1. As on Si's site near the interface of SiO2 on Si(001) (model 3), d = 1.6 Å from interface 2 into a-SiO2, local coordination 4 × O: HISS (remark: one site in one model; not converged with the cell's size; the same calculation in HSE06 missed its lab check) transition level above valence band of Si (+1/0) 0.69 eV
2. amorphous ZrO2/amorphous SiO2 heterostructure, Si atom (bonded to 4 O at 1.59 to 1.71 Å; 2.1 Å from the defect's centre; 1.6 Å into the amorphous SiO2 from the interface) at an O vacancy (charge +2; 0.3 Å into the amorphous ZrO2 from the interface) in a stack: HSE06 ΔSCF (remark: atoms' shifts narrowly missed their lab check; one small model of the interface; includes a wider rearrangement of the stack; atoms move off their sites; the frozen core made Si's shifts 12% too large in test molecules) core-level Si 2p binding-energy shift (relative to the mean line inside the amorphous SiO2 without the defect) 1.44 eV
3. atomic H adsorbed on Ir(211) precovered with 2.2 (MeCp) per nm², supercell area of 1.82 nm²: RPBE//rev-vdW-DF2 (remark: the same calculation in rev-vdW-DF2 missed its lab check on clean surfaces) formation energy (against H2(g)) -0.27 eV
4. Si2H6* → SiH3SiH2* + H* step on a NiSi(111) slab with Ni/Si termination and 0.6 iPr-dad per nm² already adsorbed, 1.54 nm² cell, iPr-dad: 1,4-diisopropyl-1,4-diazabutadiene: optB88-vdW//rev-vdW-DF2 (remark: the same calculation in rev-vdW-DF2 missed its lab check on clean surfaces' barriers) reverse activation barrier from the separately adsorbed products 1.51 eV, energy of the transition state relative to the gas-phase reactant -0.32 eV
5. adsorbed AlF layer on ZrAl3(110) (D0₂₃ structure, Al-terminated), supercell area of 1.47 nm²: rev-vdW-DF2 (remark: lies above a mixture of thinner and denser layers in rev-vdW-DF2) mean Bader charge per adsorbate (8.2 per nm²) -0.11 e
6. clean Si0.5Ge0.5(100)-p(2×2) with asymmetric dimers after uptake of 1.6 H/nm², 1.23 nm² supercell: r2SCAN+rVV10 (remark: from a provisional projection; one random arrangement of the alloy) mean H-Si ICOHP (added H bonded to 1 Si) -6.08 eV, mean H-Si bond order ICOBI (added H bonded to 1 Si) 0.93
7. ZrO2 in the polar orthorhombic Pca2_1 phase, film orientation (011), -1% biaxial strain, lowest unconstrained path located for switching 32 formula units: r2SCAN+rVV10 volume per cation site (at the transition state) 33.92 Å³, calculated band gap (at the transition state) 4.5 eV
8. CH3C(CH3)NCCH3* → CH3C(CH2)NCCH3* + H* step on a θ-CuAl2(101) slab with mixed Al/Cu termination: harmonic transition-state theory on RPBE//rev-vdW-DF2 log10 of the forward rate constant in s⁻¹ (200 °C) 3.9, log10 of the forward rate constant in s⁻¹ (300 °C) 5.5, log10 of the forward rate constant in s⁻¹ (400 °C) 6.6, log10 of the backward rate constant in s⁻¹ (300 °C, per site at unit coverages) 7.8
9. SrTiO3–SrHfO3 perovskite superlattice with (110) orientation, 3/1 stacking of cation planes, fully relaxed cell, P21 symmetry, pseudocubic setting a ≤ b: DFT (LDA) (remark: the same calculation in PBEsol on the r2SCAN+rVV10 structure missed its lab check) optical permittivity along a 5.68, optical permittivity along b 5.74, optical permittivity along c 5.46
10. silanol-terminated SiO2 (α-cristobalite, (101) face) with 4.9 single ≡Si–OH sites per nm², surface O atom (bonded to H and Si, and to Ga of the adsorbate; donating an H bond to O; 0.1 Å below the adsorbate-free surface's top heavy atom) beside the adsorbed product of the step O-GaEt2* + O3 → O-GaEt(OOOEt)* (earlier: GaEt3 binds at O-H and loses Et as C2H6), 0.61 nm⁻² coverage: PBEsol ΔSCF on r2SCAN+rVV10 geometries (remark: its lab check passed, but had no case like this; the product may have lower forms) core-level O 1s binding energy (from the vacuum level of the adsorbate-free surface, calibrated to one measured line) 539.28 eV, core-level O 1s binding-energy shift (relative to the substrate's own line) 1.33 eV
11. amorphous Ga-Zn oxide (Ga:Zn = 5:1), O atom (bonded to 2 Ga and 1 Zn; 2.74 Å from the defect) at an O vacancy holding two H (charge 0; as two H on metals; the missing O was bonded to 3 Ga; nearest metals Ga at 1.7 Å, Ga at 1.9 Å, Ga at 2.0 Å, Ga at 3.2 Å and Zn at 3.2 Å): DFT-r2SCAN (remark: such values missed their lab check; a learned potential made the glass; includes a lasting rearrangement of the glass) quadrupole coupling C_Q of ¹⁷O 6.58 MHz, field-gradient asymmetry η 0.39
12. clean (001) face of TiSi2 in the C54 structure, Ti atom (in C9H24N3Ti; bonded to 3 N, and to 2 Si and Ti of the surface) of reacted Ti(NEtMe)4 (split into C9H24N3Ti (on Si and Ti) and C3H8N (on Ti)), 0.64 nm⁻² coverage: r2SCAN ΔSCF on r2SCAN+rVV10 geometries (remark: not checked against measurements; the thin slab distorts; the surface is metastable, as it has a lower form; other products may be lower; less sure for a transition metal in a compound) core-level Ti 2p3/2 binding-energy shift (relative to Ti bonded to 4 N in gaseous Ti(NEtMe)4, after adding the adsorbate-free surface's work function) -1.95 eV, initial-state part of the Ti 2p3/2 shift (relative to Ti bonded to 4 N in gaseous Ti(NEtMe)4, after adding the adsorbate-free surface's work function) 0.83 eV, final-state (screening) part of the Ti 2p3/2 shift (relative to Ti bonded to 4 N in gaseous Ti(NEtMe)4, after adding the adsorbate-free surface's work function) -2.78 eV
13. a bilayer of α-In2Se3-type In2S3 (fourfold side up) on α-In2Se3-type In2S3 (fourfold side down) in AbBcA BaCcB stacking, under a vertical pressure of 4 GPa, sites lettered from the bottom, anions in capitals: HSE06 on r2SCAN+rVV10 geometries (remark: not checked against measurements; a layer's own planes slip at some shifts, so it may keep its form only by symmetry) valence band maximum relative to the vacuum above (at 0.39 of the way from Γ to K) -5.592 eV, share of the valence band maximum on layer 1 from the bottom 50 %, share of the valence band maximum on layer 2 from the bottom 50 %, conduction band minimum relative to the vacuum above (at Γ) -4.003 eV, share of the conduction band minimum on layer 1 from the bottom 54 %, share of the conduction band minimum on layer 2 from the bottom 46 %
14. monoclinic hafnium dioxide, pair made of Si at the Hf position and Sr at the Hf position, charge -1, spin 1/2, about C1 symmetry, nucleus: O with 1 Si at 1.73 Å, 1 Hf at 2.26 Å and 1 Sr at 2.61 Å, 2.08 Å from the atom with the most spin: DD-PBE0 on HSE06 geometries (remark: this charge is never the stable one) isotropic ¹⁷O hyperfine coupling a -77.0 MHz, axial ¹⁷O hyperfine coupling b (A∥ = a + 2b) -75.3 MHz, quadrupole coupling eQVzz/h of ¹⁷O 7.52 MHz, net spin on the atom (in its Voronoi cell) 0.456 electrons
15. non-crystalline In–Ga–Zn oxide with [In]:[Ga]:[Zn] = 2:3:1, O atom (bonded to 2 In and 1 Ga; 3.58 Å from the defect) at an O vacancy (charge +2; the missing O was bonded to 1 In and 2 Ga; nearest metals Ga at 2.3 Å, Ga at 2.4 Å, In at 2.6 Å, Zn at 2.8 Å and Ga at 3.1 Å): DFT-r2SCAN (remark: not checked against measurements; a learned potential made the glass; includes a lasting rearrangement of the glass; without the cell's charged background, about 0.2 eV higher per unit of positive charge; with the core hole its sign may differ) initial-state O 1s binding-energy shift (relative to its element's mean in the defect-free film) -0.54 eV, initial-state O 1s binding-energy shift (relative to the same atom without the defect) 0.03 eV
16. H-covered In0.5Ga0.5P(001)-2×2, band of the antisymmetric C-H stretch of CH3 bonded to Zn (2 modes per cell) at the reacting site after the step Zn(CH3)2(g) + H* → ZnCH3* + CH4(g) (at a surface P atom; with one H on each dimer), 1.3 nm² cell: DFT-PBEsol (remark: not checked against measurements; the product may have lower forms) infrared intensity (per cell, field normal to the surface) 0.6 km/mol
17. heavily silicon-doped GaP (F-43m, 1.5×10²¹ dopant atoms/cm³ on 6.25% of the gallium sites), periodic charge-neutral doping, pristine r2SCAN lattice constants, SOC not included: LAK on r2SCAN geometries (remark: the same calculation in HSE06 missed its lab check; the sampled k-points may miss some valleys) optical effective mass (undoped host with as many electrons in jellium) 0.431 m_e, unscreened plasma energy (undoped host with as many electrons in jellium) 2.22 eV
18. near-interface Si dangling bond backed by three O at the nitrided SiO2/Si0.75Ge0.25(110) interface, Si0.75Ge0.25(110) strained to Si, 6.1 Å into the amorphous SiO2 from interface 1, total charge 0, reaction: Si• + HF → Si-F + H: r2SCAN + transition-state theory with a kT/h prefactor (remark: one path at one site in one model; the released atom ends up bonded, not free; not checked against measurements) log10 of the zero-point-corrected reverse rate per second (at 125 °C) -18.9, log10 of the zero-point-corrected reverse rate per second (at 400 °C) -5.7
19. La2Hf2O7 in non-crystalline form, reaction Hf-O + H2 → Hf-H + H-O of one molecule with one Hf-O bond, at one 2.15 Å bond picked for a low transition state and for a low product, with the attacked Hf bonded to 6 O, and the leaving O to 2 Hf and 2 La at angles of 90°, 123° and 126° to the bond: PBE0-D3(BJ) on r2SCAN+rVV10 geometries (remark: a learned potential made the glass) calculated gap of the cell at Γ (before the molecule comes) 5.87 eV, calculated gap of the cell at Γ (with the molecule beside it, before it reacts) 5.89 eV, calculated gap of the cell at Γ (at the transition state) 5.90 eV, calculated gap of the cell at Γ (in the product) 5.90 eV
20. amorphous InGaZnO4 with a surface OH density of 6.9 nm⁻², band of the O-H stretch of OH bonded to Ga (one mode per cell) at the reacting site before the step O-SiH3* + H2O → O-SiH2(OH)* + H2 (earlier: SiH3(NiPr2) binds at O-H and loses NiPr2 as HNiPr2), 1.2 nm² surface cell: rev-vdW-DF2 (remark: such values missed their lab check in r2SCAN+rVV10; one small patch, and a learned potential made the glass) harmonic wavenumber 3671 cm-1
21. Al(CH2CHCH2)(N(CH3)2)2 adsorbed on Al-terminated Ni2Al3(10-11): r2SCAN+rVV10//rev-vdW-DF2 (remark: the same calculation in rev-vdW-DF2 missed its lab check) adsorption energy (negative if bound) -3.71 eV, formation energy (against Al(s), CH4(g), NH3(g) and H2(g)) 3.86 eV
22. Rh interstitial in a-AlN, q = 0, cell-to-cell mean: r2SCAN+rVV10 on r2SCAN geometries (remark: not checked against measurements; a learned potential made the glass) barrier to migrate 10 Å from its lowest site 3.28 eV
23. bilayer of WSSe (Se-W-S from the bottom) on WSSe (S-W-Se from the bottom) with its upper layer shifted 5/12 of the cell's long diagonal from AbA AbA stacking, under a vertical pressure of 1 GPa, sites lettered from the bottom, anions in capitals, AbA BcB is at 1/3: r2SCAN+rVV10 (remark: not checked against measurements) energy (enthalpy) relative to AbA BcB stacking 10.20 meV per unit cell, interlayer spacing between the facing atomic planes 3.256 Å, electrostatic potential step (vacuum above minus below) -30.6 mV
24. gallium mononitride, pair made of Ca at the Ga position and a vacant N site, lowest formation energy configuration for each q: DFT-HSE06 (remark: not checked against measurements) change in formation energy at a hydrostatic volume change of -1.5% (charge +1, Fermi level at the valence band top) 204 meV, change in formation energy at a hydrostatic volume change of +1.5% (charge +1, Fermi level at the valence band top) -212 meV, change in formation energy at -2% biaxial strain in the (001) plane (charge +1, Fermi level at the valence band top) 497 meV, change in formation energy at +2% biaxial strain in the (001) plane (charge +1, Fermi level at the valence band top) -444 meV, change in formation energy at -1% strain under uniaxial stress along [100] in the most favourable orientation (charge +1, Fermi level at the valence band top) 109 meV, change in formation energy at +1% strain under uniaxial stress along [100] in the most favourable orientation (charge +1, Fermi level at the valence band top) -65 meV